Calculated properties

With HSE06 hybrid DFT, we obtain for a neutral Nb-on-Sr antisite (site 2 of 2) in trigonal strontium niobium iron oxide (Sr3NbFe2O9) (P-3m1, no. 164) (45-atom cell, chemical potentials of the pure elements) (remark: doubtful: it includes the strain energy of another functional's geometry) a defect formation energy of -1.96 eV. With r2SCAN+SOC, we obtain for the (10-10) surface plane of hexagonal intermetallic YIrBi (P-62m, no. 189) (19.7-Å-thick slab) (remark: doubtful: it includes the strain energy of another functional's geometry) a specific surface energy of 1.02 J/m2. Calculations on a neutral Rb vacancy in hexagonal intermetallic RbSnBi (P63mc, no. 186) (24-atom cell, chemical potentials of the pure elements) with DFT (PBEsol) yield a defect formation energy of 1.59 eV. Calculations on Ge replacing N (5-fold site) in tetragonal IN3Rb2 (P4/mbm, no. 127) (sublattice concentration 1/12) with r2SCAN meta-GGA yield a total magnetization of the cell of 1 Bohr magnetons and a highest spin moment of any atom of 0.139 Bohr magnetons. With CHGNet 0.3.0 (machine-learned potential), we obtain for the (110) surface of VGeO4 (I41md) (8.9 Å film) a specific surface energy of 0.50 J/m2. Calculations on tetragonal intermetallic Ti2Fe (I4/mmm, no. 139) with rev-vdW-DF2 yield a D(E) averaged from about 0.2 eV below to about 0.2 eV above EF of 1.181 states/eV per atom and a mean Fermi speed of 2.427 10⁵ m/s. With N12, we obtain for Zn replacing Au in tetragonal intermetallic Sc3CoAu2 (P4/mmm, no. 123) (5.56% Zn doping) a D(E) averaged from about 0.4 eV below to about 0.4 eV above EF of 0.824 states/eV per atom, a DOS spin polarization near EF of 2.60 % and a highest spin moment of any atom of 0.609 Bohr magnetons. With DFT (PBEsol), we obtain for the (11-20) surface plane of trigonal intermetallic Ag2Al7 (P-31m, no. 162) (10.2-Å-thick slab) a D(E) averaged from about 0.2 eV below to about 0.2 eV above EF of 0.338 states/eV per atom. Calculations on the (11-20) surface plane of rhombohedral copper lead fluoride (CuPbF6) (R-3, no. 148) (10.8-Å-thick slab) with HSE06 hybrid DFT yield a calculated band gap Eg of 2.29 eV. Calculations on the (10-10) surface plane of hexagonal intermetallic Mg6AuBi2 (P-62m, no. 189) (6.6-Å-thick slab) with HISS (remark: doubtful) yield a D(E) averaged from about 0.2 eV below to about 0.2 eV above EF of 0.160 states/eV per atom. With DFT-LDA, we obtain for tetragonal aluminum zirconium tantalum oxide (AlZrTaO6) (P42nm, no. 102) a calculated band gap Eg of 2.58 eV. Calculations on hexagonal intermetallic MgTi5 (P-6m2, no. 187) with HISS yield a calculated band gap Eg of 0.00 eV. With TASK, we obtain for the (010) surface plane of orthorhombic tantalum rhodium phosphide (TaRhP) (Pnma, no. 62) (7.5-Å-thick slab) a D(E) averaged from about 0.2 eV below to about 0.2 eV above EF of 0.524 states/eV per atom. With sX-LDA, we obtain for tetragonal calcium aluminum telluride (CaAl2Te4) (I422, no. 97) a calculated minimum direct energy gap of 1.730 eV. With HSE12s+SOC, we obtain for a (110) film of TiMo2 (about 11 Å thick) a calculated band gap Eg of 0.00 eV. Calculations on the (110) surface plane of orthorhombic calcium yttrium selenide (CaY2Se4) (Imma, no. 74) (8.7-Å-thick slab) with MS1 (remark: doubtful: it includes the strain energy of another functional's geometry) yield a specific surface energy of 0.38 J/m2. Calculations on NbS2H (R3m) with r2SCAN meta-GGA yield a calculated band gap Eg of 1.98 eV. With DFT-LDA, we obtain for monoclinic GePbSeSn2Te3 (Pm, no. 6) (remark: doubtful: it includes the strain energy of another functional's geometry) a formation energy referenced to the R3m phases of Sn2Ge2SeTe3 and Sn2Pb2SeTe3 of 12.10 meV per atom. With PET-MAD-S 1.6 (machine-learned potential), we obtain for K3ScH2F4 (C2/m) (remark: doubtful: the cell and its end members may not have kept one structure) a formation energy referenced to the C2/m phases of K3ScF6 and K3ScH6 of -7.857 meV per atom. Calculations on Pb substituting for Ag (3-fold site) in Ag3SiF7 (Cm) (1 in 9) with DFT (PBEsol) yield an a-axis length of 8.786 Å, a lattice parameter b of 7.333 Å, a c of 5.722 Å, an average distance from the dopant site to its nearest neighbor of 2.269 Å and a relative change in volume per atom of 3.575 %. With DFT (PBEsol), we obtain for ZrRuNiIn (F-43m) a D(E) averaged from about 0.2 eV below to about 0.2 eV above EF of 0.739 states/eV per atom and a mean Fermi speed of 3.628 10⁵ m/s. When undoped CdGeAs2 (I-42d) is measured, the band gap is 0.53 eV (0 K). With HSE06 hybrid DFT, we obtain for P substituting for As in chalcopyrite CdGeAs2 (I-42d) (1 in 16) a calculated largest energy gap near the Fermi level of 0.511 eV and a calculated occupied-unoccupied gap of 0.511 eV. With r2SCAN+rVV10, we obtain for a neutral Rh-on-Co antisite in rhombohedral rhodium cobalt antimonide (RhCo3Sb12) (R-3, no. 148) (32-atom cell, chemical potentials of the pure elements) (remark: doubtful: it includes the strain energy of another functional's geometry) a defect formation energy of -1.09 eV. Calculations on the (001) surface plane of cubic ruthenium monohydride (RuH) (Fm-3m, no. 225) (11.9-Å-thick slab) with HSE06 hybrid DFT yield a WF of 5.48 eV. With PBEsol+U, we obtain for a slab cut parallel to the (11-20) plane of lanthanum palladium copper oxide (La2PdCuO6) (thickness: approx. 8 Å) (remark: doubtful) a WF of 5.75 eV. With r2SCAN+rVV10+SOC, we obtain for SrZn4Ge3 (P4/mmm) (remark: doubtful: it includes the strain energy of another functional's geometry) an E_f of -0.25 eV per atom. With PET-OMat-S (machine-learned potential), we obtain for monoclinic intermetallic Cu6Pd2Sn3 (C2/m, no. 12) a cell volume per atom of 15.3 A^3/atom. With r2SCAN meta-GGA, we obtain for orthorhombic intermetallic Zr2PtNi (Pmn21, no. 31) a cell volume per atom of 17.9 A^3/atom. Calculations on the (100) surface plane of orthorhombic CoPTe (Pmn21, no. 31) (5.4-Å-thick slab) with HSE06 hybrid DFT (remark: doubtful) yield a conduction band minimum below the vacuum level of 4.58 eV. Calculations on rhombohedral CdS2Se3Zn4 (R3m, no. 160) with DFT-LDA yield an electron effective mass of 0.09 mₑ. Calculations on a slab cut parallel to the (010) plane of intermetallic Ca2Pt2Cd (around 9 angstroms thick, outermost platinum swapped out for gold) with DFT (PBEsol) (remark: doubtful) yield a D(E) averaged from about 0.2 eV below to about 0.2 eV above EF of 0.505 states/eV per atom. Calculations on orthorhombic Be3GeLi6Si2 (Imm2, no. 44) with OFR2 yield a calculated band gap Eg of 0.40 eV.